{"compound": "alpha-aluminium oxide", "space_group": "R-3c, no. 167", "system": "Pt-on-Al substitution", "method": "DD-RSH-CAM", "remark": "spin-orbit coupling matters here, and is left out; not converged with the cell's size; less sure for a partly filled d or f shell; the carriers may be the host's own; a charge may not be stable; the host's gap may be too wide", "transition level above valence band (+3/+2) [eV]": 0.61, "transition level below conduction band (+3/+2) [eV]": 9.37}
{"compound": "Pb2ZrTiO6", "space_group": "R3m", "system": "interstitial Ta", "method": "r²SCAN with HSE06 band edges", "remark": "a lower state may be missing; the guest may have taken a host atom's site; spin-orbit coupling matters here, and is left out; less sure for a partly filled d or f shell; the host's gap is unsure", "transition level above valence band (+4/+3) [eV]": 2.99, "transition level below conduction band (+4/+3) [eV]": 0.88}
{"compound": "beta-trisilicon tetranitride", "space_group": "P63/m, no. 176", "system": "Au-on-Si substitution, ground-state configuration in each charge state", "method": "r2SCAN", "remark": "not checked against measurements", "transition level above valence band (-2/-3) [eV]": 2.72, "pressure coefficient of the transition level's height above the valence band (-2/-3) [meV/GPa]": -6, "pressure coefficient of the transition level's depth below the conduction band (-2/-3) [meV/GPa]": 21}
{"compound": "4H-carborundum", "system": "Cd-on-Si substitution, at a hexagonal (h) Si lattice site, total spin moment 1 μB in the -1 charge state and 0 μB in the -2 charge state", "method": "DD-r²SCAN", "transition level above valence band (-1/-2) [eV]": 1.58, "transition level below conduction band (-1/-2) [eV]": 1.92}
{"compound": "wurtzite cadmium(II) sulfide", "space_group": "P63mc, no. 186", "system": "C interstitial", "method": "G₀W₀@r²SCAN + r²SCAN+rVV10 relaxation energies", "remark": "a lower state may be missing; a charge may not be stable; not converged with the cell's size; not checked against measurements", "transition level above valence band (+2/+1) [eV]": 0.84}
{"compound": "arsenic(III) selenide (As2Se3)", "space_group": "C2/m, no. 12", "system": "Mo-on-As substitution, 4i Wyckoff site, 6 Se neighbours, mean distance 2.68 Å", "method": "HSE06", "remark": "less sure for a partly filled d or f shell; this method missed its lab check", "transition level above valence band (+1/0) [eV]": 0.28, "transition level below conduction band (+1/0) [eV]": 0.74}
{"compound": "Pd substituting for S in free-standing monolayer 1T-SnS2", "method": "rev-vdW-DF2", "remark": "such values missed their lab check", "transition level above valence band (+1/0) [eV]": 0.17, "transition level below conduction band (+1/0) [eV]": 1.32, "transition level relative to the vacuum level (+1/0) [eV]": -6.78}
{"compound": "an adatom of Cl on free-standing monolayer arsenene (buckled honeycomb)", "method": "HSE06", "remark": "such values missed their lab check", "transition level above valence band (+1/0) [eV]": 0.71, "transition level below conduction band (+1/0) [eV]": 1.56, "transition level relative to the vacuum level (+1/0) [eV]": -5.15, "transition level above valence band (0/-1) [eV]": 1.21, "transition level below conduction band (0/-1) [eV]": 1.07, "transition level relative to the vacuum level (0/-1) [eV]": -4.65}
{"compound": "an adatom of H on free-standing monolayer 2H-MoTe2", "method": "HSE06", "remark": "the same atoms are lower as another defect; such values missed their lab check", "transition level above valence band (+1/0) [eV]": 0.91, "transition level below conduction band (+1/0) [eV]": 0.66, "transition level relative to the vacuum level (+1/0) [eV]": -4.31, "transition level above valence band (0/-1) [eV]": 1.35, "transition level below conduction band (0/-1) [eV]": 0.22, "transition level relative to the vacuum level (0/-1) [eV]": -3.87}
{"compound": "free-standing 2H-WS2 monolayer with Fe at the W site", "method": "dielectric-dependent range-separated hybrid r²SCAN", "remark": "such values missed their lab check", "transition level above valence band (-1/-2) [eV]": 2.81, "transition level below conduction band (-1/-2) [eV]": 0.12, "transition level relative to the vacuum level (-1/-2) [eV]": -3.62}
{"compound": "hafnium dioxide (HfO2)", "space_group": "P42/nmc, no. 137", "system": "N-on-O substitution", "method": "HSE06", "remark": "the host's gap may be too narrow; not checked against measurements", "transition level above valence band (+3/+1) [eV]": 2.09, "transition level below conduction band (+3/+1) [eV]": 4.22, "transition level above valence band (+1/-1) [eV]": 2.36, "transition level below conduction band (+1/-1) [eV]": 3.96}
{"compound": "C on Se's site in free-standing monolayer 1T-ZrSe2", "method": "r²SCAN+rVV10", "remark": "a shallow level, mostly set by the cell's size; depends on the cell's size; one charge is never the lowest in HSE06 (negative U); such values missed their lab check", "transition level above valence band (-1/-2) [eV]": 0.40, "transition level below conduction band (-1/-2) [eV]": 0.44, "transition level relative to the vacuum level (-1/-2) [eV]": -5.58}